{"compound": "rhombohedral cesium oxide", "space_group": "R-3m, rhombohedral", "system": "(11-20) face, 4.2 Å film", "method": "HSE06@PBE", "ionization energy [eV]": 3.1}
{"compound": "rhombohedral bismuth sulfide", "space_group": "R-3m, rhombohedral", "system": "nanosheet, 2 layers", "method": "PBE+D3(BJ)", "cleavage energy [J/m2]": 0.4}
{"compound": "2H-aluminum nitride", "system": "(11-20) face, 6.2 Å film", "method": "DFT (PBEsol)", "ionization energy [eV]": 5.9, "measured": "AlN (P63mc): ionisation energy 9.5 eV (air-exposed epitaxial film, unchanged after sputter and anneal, synchrotron ARUPS)"}
{"compound": "orthorhombic BrCl2K3", "space_group": "Immm, orthorhombic", "system": "(001) face, 13.8 Å film", "method": "PBE+D3(BJ)", "electron affinity [eV]": 0.7}
{"compound": "trigonal PtSeTe", "space_group": "P3m1, trigonal", "system": "(11-20) face, 7.8 Å film", "method": "PET-OMat-S (machine-learned potential)", "surface energy [J/m2]": 0.8}
{"compound": "MgCuAl2", "system": "(001) film, about 14 Å thick", "method": "DFT (PBE)", "work function [eV]": 4.3}
{"compound": "trigonal Pt3S2Se4", "space_group": "P3m1, trigonal", "system": "substitutional phosphorus on the sulfur site (PS) (site 2 of 2), 1 in 8", "method": "PBE+D3(BJ)", "lattice constant a [Å]": 3.708, "lattice constant c [Å]": 14.21, "mean distance from the doped site to its 3 nearest neighbours [Å]": 2.423, "change in volume per atom [%]": -0.409}
{"compound": "TaNb3C4", "space_group": "Pm-3m", "method": "DFT-LDA", "energy of mixing from TaC and NbC in the Fm-3m structure [meV/atom]": -2.225}
{"compound": "rhombohedral Cd5SeTe4", "space_group": "R3m, rhombohedral", "method": "bond-order (force field)", "elastic constant C44 [GPa]": 15.43}
{"compound": "tetragonal LaNbO8Si2", "space_group": "I-4m2, tetragonal", "method": "DFT (PBE)", "remark": "doubtful: it includes the strain energy of another functional's geometry", "formation energy [eV/atom]": -2.8}
{"compound": "1T-ferrous chloride", "system": "nanosheet, 1 layer", "method": "rev-vdW-DF2", "density of states within about 0.2 eV of the Fermi level [states/eV per atom]": 0.803, "spin polarisation near the Fermi level [%]": -100, "largest spin moment on one atom [μB]": 3.499}
{"compound": "Mo3TlSe3", "space_group": "P63/m", "system": "(0001) surface, 6.7 Å film", "method": "DFT (PBEsol)", "work function [eV]": 4.3}
{"compound": "monoclinic Ni3Sb2Sn2", "space_group": "C2/m, monoclinic", "method": "PET-OMat-S (machine-learned potential)", "lowest optical phonon at the zone centre (negative if imaginary) [cm⁻¹]": 84.33}
{"compound": "rhombohedral C2GaTa", "space_group": "R3m, rhombohedral", "system": "(11-20) face, 8.6 Å film", "method": "rev-vdW-DF2", "electron affinity [eV]": 4.0}
{"compound": "cubic Ca2LiTl", "space_group": "Fm-3m, cubic", "system": "substitutional magnesium on the thallium site (MgTl), 1 in 8", "method": "DFT (PBE)", "density of states within about 0.4 eV of the Fermi level [states/eV per atom]": 0.575}
{"compound": "monoclinic NbO5V", "space_group": "Cm, monoclinic", "method": "hybrid DFT (HSE06)", "calculated smallest direct gap [eV]": 3.456}
{"compound": "orthorhombic GeIrNiSi", "space_group": "Pmc21, orthorhombic", "system": "(010) face, 5.9 Å film", "method": "DFT (PBEsol)", "mean distance to the nearest neighbour [Å]": 2.304, "distance between the film's outermost nuclei [Å]": 4.759, "shortest distance between two atoms [Å]": 2.271}
{"compound": "WMoP3As", "space_group": "Cm", "system": "neutral P vacancy (next to 1 P), 36-atom cell", "method": "DFT (PBEsol)", "density of states within about 0.4 eV of the Fermi level [states/eV per atom]": 0.349}
{"compound": "3R-niobium disulfide", "space_group": "R3m, rhombohedral", "system": "nanosheet, 2 layers", "method": "DFT-LDA", "work function [eV]": 6.3}
{"compound": "Si3CGe2", "space_group": "Cm", "system": "B substituting for C (site 1 of 2), 1 in 6", "method": "DFT (PBE)", "density of states within about 0.4 eV of the Fermi level [states/eV per atom]": 0.122}
{"compound": "monoclinic Be6Se5Te", "space_group": "Cm, monoclinic", "method": "DFT (PBEsol)", "hole mass (harmonic mean over directions) [m_e]": 0.333}
{"compound": "hexagonal IMoP", "space_group": "P63mc, hexagonal", "system": "nanosheet, 4 layers", "method": "rev-vdW-DF2", "density of states within about 0.2 eV of the Fermi level [states/eV per atom]": 0.376}
{"compound": "MnP-type palladium monosilicide", "method": "AM05", "remark": "doubtful: it includes the strain energy of another functional's geometry", "formation energy [eV/atom]": -0.6, "measured": "formation enthalpy -57.8 kJ/mol"}
{"compound": "gamma-titanium aluminide", "system": "(110) face, 9.9 Å film", "method": "MACE-MPA-0 (machine-learned potential)", "surface energy [J/m2]": 1.6}